r²SCAN gives a complex of a substitutional C atom and a substitutional Bi atom in diamond-cubic germanium (at the experimental lattice parameters, charge state -1) (remark: such values missed their lab check; one k-point can split like atoms by about 0.3 eV) an initial-state chemical shift of the germanium 2p binding energy for one atom 2.5 Å from the centre of the defect, referenced to the perfect lattice of -0.03 eV, a mean initial-state Ge 2p binding energy shift of 2 atoms at 2.6 Å from the defect centre, relative to the pristine crystal of -0.04 eV, an initial-state chemical shift of the germanium 2p binding energy for one atom 3.5 Å from the centre of the defect, referenced to the perfect lattice of -0.25 eV, a mean initial-state Ge 2p binding energy shift of 2 atoms at 3.6 Å from the defect centre, relative to the pristine crystal of -0.36 eV, a mean initial-state Ge 2p binding energy shift of 5 atoms at 3.9 Å from the defect centre, relative to the pristine crystal of -0.06 eV and an initial-state chemical shift of the germanium 2p binding energy for one atom 4.6 Å from the centre of the defect, referenced to the perfect lattice of -0.27 eV. r²SCAN predicts that a complex of an Y-for-Ge substitution and a F-for-O substitution in α-quartz germanium dioxide (P3121) (q = -2) (remark: such values missed their lab check) has an initial-state chemical shift of the germanium 2p binding energy for one atom 3.7 Å from the centre of the defect, referenced to the perfect lattice of -1.30 eV, an initial-state chemical shift of the germanium 2p binding energy for one atom 3.9 Å from the centre of the defect, referenced to the perfect lattice of -0.94 eV, an initial-state chemical shift of the oxygen 1s binding energy for one atom 3.9 Å from the centre of the defect, referenced to the perfect lattice of -1.86 eV and an initial-state chemical shift of the germanium 2p binding energy for one atom 4.4 Å from the centre of the defect, referenced to the perfect lattice of -1.50 eV.